rutile tin dioxide, missing O atom (v(O)), charge +1, spin 1/2, about C2v symmetry, nucleus: Sn with 6 O at 2.05 to 2.09 Å, 3.7 Å from the atom with the most spin, mean of 4 alike by PBEsol on HSE06 geometries (remark: the isotropic part lacks core polarization) → isotropic ¹¹⁹Sn hyperfine coupling constant A_iso -359 MHz, anisotropic ¹¹⁹Sn hyperfine coupling constant b (A∥ = a + 2b) -2.90 MHz
α-quartz SiO2 [P3221], Sn on Si's site next to interstitial O, charge +1, spin 1/2, about C1 symmetry, nucleus: Sn with 5 O at 1.88 to 2.24 Å, part of the defect, 2.2 Å from the atom with the most spin by PBEsol on HSE06 geometries (remark: the isotropic part lacks core polarization) → isotropic ¹¹⁹Sn hyperfine coupling constant A_iso 85.2 MHz, anisotropic ¹¹⁹Sn hyperfine coupling constant b (A∥ = a + 2b) 2.46 MHz
InGaZnO4 [P2/m], Sn on Ga's site next to a vacancy of Ga, Ga and Zn ordered in rows, charge -1, spin 1/2, about C1 symmetry, nucleus: Sn with 5 O at 1.94 to 2.06 Å, part of the defect, 4.01 Å from the atom with the most spin by DD-PBE0 on HSE06 geometries (remark: this charge is never the stable one; the isotropic part lacks core polarization) → isotropic ¹¹⁹Sn hyperfine coupling constant A_iso 3.58 MHz, anisotropic ¹¹⁹Sn hyperfine coupling constant b (A∥ = a + 2b) 0.37 MHz
c-silicon, Sn–Fe complex (Sn(Si)–Feᵢ), charge +1, spin 3/2, about C2v symmetry, nucleus: Sn with 4 Si at 2.53 to 2.61 Å and 1 Fe at 2.76 Å, part of the defect, 2.76 Å from the atom with the most spin by PBEsol on HSE06 geometries (remark: the isotropic part lacks core polarization) → isotropic ¹¹⁹Sn hyperfine coupling constant A_iso -12.1 MHz, anisotropic ¹¹⁹Sn hyperfine coupling constant b (A∥ = a + 2b) -27.1 MHz
B4 zinc oxide, Zn-site Sn (Sn(Zn)), charge +1, spin 1/2, about C3v symmetry, nucleus: Sn with 4 O at 2.01 to 2.02 Å, part of the defect and with the most spin by PBEsol on HSE06 geometries (remark: probably depends on the cell's size; the isotropic part lacks core polarization) → isotropic ¹¹⁹Sn hyperfine coupling constant A_iso -5030 MHz, anisotropic ¹¹⁹Sn hyperfine coupling constant b (A∥ = a + 2b) -0.16 MHz